When a vacancy of O in Si2N2O (Cmc21) (charge +1, spin 1/2, about Cs symmetry, nucleus: O with 2 Si at 1.62 to 1.63 Å, 3.62 Å from the atom with the most spin, mean of 2 alike) is calculated with HSE06 (remark: this charge is never the stable one), the principal ¹⁷O hyperfine value (smallest in size) is -2.94 MHz, the principal ¹⁷O hyperfine value (middle in size) is -3.03 MHz, the principal ¹⁷O hyperfine value (largest in size) is -4.07 MHz and the core-polarization part of the isotropic ¹⁷O hyperfine coupling is 0.19 MHz.

We ran r2SCAN-D4//ωB97X-D3(BJ) on the gas-phase electron-impact dissociative ionization e + HfO(OH)2 → HfO(OH)⁺ + OH + 2e (remark: not checked against measurements) and found that its thermochemical threshold energy at 0 K is 12.34 eV.

When an ordered monolayer of the alkyne C14H26 (R-C≡CH → RCC* + ½ H2, R = dodecyl) on bare W(110) is calculated with r2SCAN+rVV10 on rev-vdW-DF2 geometries (remark: this kind of calculation missed its lab check), the packing density with the lowest energy per molecule (out of 3.54, 4.04 and 4.72) is 3.54 molecules/nm².

We ran r2SCAN-D4//ωB97X-D3(BJ) on the gas-phase dissociative ionization e⁻ + Me2C=CH2 → CH3CCH2⁺ + CH3 + 2 e⁻ (parent molecule: isobutene) and found that its thermochemical threshold energy at 0 K is 11.35 eV.

We ran r2SCAN on a Zn atom (bonded to 4 O and 1 H; to 4 O without the defect; 1.88 Å from the defect) at an O vacancy holding one H (charge -1; as H on metal; the missing O was bonded to 1 In, 1 Ga and 1 Zn; nearest metals Ga at 1.8 Å, Zn at 2.1 Å, In at 2.6 Å, Zn at 2.7 Å and Zn at 3.3 Å) in amorphous InGaZnO4 (remark: not checked against measurements; a learned potential made the glass; it may ionize in a larger cell; metals trap two of the electrons, and in HSE06 such forms are almost never as stable as charge +1; includes a lasting rearrangement of the glass; without the cell's charged background, about 0.2 eV higher per unit of positive charge; with the core hole its sign may differ) and found that its initial-state Zn 1s binding-energy shift (relative to its element's mean in the defect-free film) is 0.26 eV and its initial-state Zn 1s binding-energy shift (relative to the same atom without the defect) is 0.24 eV.

We ran r2SCAN-D4//ωB97X-D3(BJ) on the gas-phase ion-pair formation e⁻ + ZnMe(Me-amd) → ZnMe⁺ + Me-amd⁻ + e⁻ (Me-amd: N,N'-dimethylacetamidinato) (remark: not checked against measurements) and found that its thermochemical threshold energy at 0 K is 9.34 eV.

We ran optB88-vdW//rev-vdW-DF2 on AlH(CH3) on Al/Co-terminated CoAl(110) (remark: the same calculation in rev-vdW-DF2 missed its lab check) and found that its formation energy (against Al(s) and CH4(g)) is -1.58 eV.

When a pair of neutral Lu and Au atoms in vacuum (lowest potential curve found, separated-atom asymptote set to zero) is calculated with scalar-relativistic PBE0 (remark: not checked against measurements), the interaction energy (1.6 Å apart) is 17.31 eV, the interaction energy (1.8 Å apart) is 5.291 eV, the interaction energy (2 Å apart) is 0.007 eV and the interaction energy (2.2 Å apart) is -2.293 eV.